Simulation summary

Formula, Symmetry, Case, Method, Remark, Highest optical phonon frequency at Γ [cm^-1]
BeZnS2, I-42d, -, GGA-PBEsol, without LO-TO splitting, 569
Be4Se3O, P-43m, "uniaxial [110] strain of +2%, laterally clamped", r²SCAN, without LO-TO splitting, 650